[r2SCAN, with faces that a learned potential relaxed and DFT didn't] Pd2Se3 [Pmmn]: formation energy of a 5 nm particle, from slabs that a learned potential relaxed and DFT didn't = -0.234 eV per atom
[r2SCAN+rVV10] Hf2Zr2N3 [C2/m], (201) surface: work function = 3.50 eV
[r2SCAN meta-GGA] Mn5Fe [P-3m1], (01-12) surface, slab: large: adsorption energy of O by r2SCAN = -1.882 eV
[r2SCAN+rVV10] TaZr2Te6 [C2/m]: volume = 29.7 Å³ per atom
[r2SCAN+rVV10] Zr2HfO [Pnna], (1 1 3)-oriented surface: surface energy = 2.12 J/m²
[DFT (PBEsol)] Ta2V3Si [P63/mmc]: volume = 14.3 Å³ per atom
[the study of a defect (r2SCAN, against HSE06's band edges)] HfC2N4 [Pbcn], Ni_Hf: defect's formation energy in mid-gap, under the growth that favours it = 2.77 eV
[HSE06 hybrid DFT] Cu3BiTe3 [R-3]: computed band gap = 1.02 eV
[r2SCAN meta-GGA] Mn4NdSi2 [P42/mnm]: density = 5.94 g/cm³, energy above competing phases = -16 meV/atom, states at Fermi level = 0.44 per eV per atom
[RPBE] InRb [R-3m], (0001)-oriented surface: adsorption energy of H by RPBE = 0.26 eV
[DFT (PBEsol)] ZrNb5C5 [C2/m], (201) surface: work function = 3.47 eV
[r2SCAN meta-GGA] Ti3CSb [Cmcm]: net moment = 0.00 μB per atom